{"compound": "adsorbed NbCl5 on amorphous SiO2 at an OH coverage of 4.1 groups per nm²", "system": "molecularly adsorbed at 0.69 per nm²", "method": "r2SCAN+rVV10", "remark": "one small patch, and a learned potential made the glass; the surface is metastable, as it has a lower form", "shortest bond from adsorbate Nb to surface O [Å]": 2.28, "shortest H-bond distance r(H···Cl), surface O-H donor [Å]": 2.35, "largest change in niobium-chlorine bond length on adsorption [Å]": 0.148}
{"compound": "NbCl5 on p(2×2)-O/Ir(111), 0.25 ML O in fcc hollows", "system": "molecularly adsorbed at 0.98 per nm²", "method": "rev-vdW-DF2", "remark": "partly dissociated, with a bond stretched by over 18%; at best metastable, as a reacted form is lower in r2SCAN+rVV10; a bond of the surface opens", "shortest bond from adsorbate Nb to surface O [Å]": 1.82}